Crystal & System & Method & Remark & Thickness between the outermost atomic planes [Å] \\
\hline
an NbOI2-type monolayer of TaOBr2 & relaxed from a polar start & r2SCAN+rVV10 & not checked against measurements; it has no polar well & 4.23 \\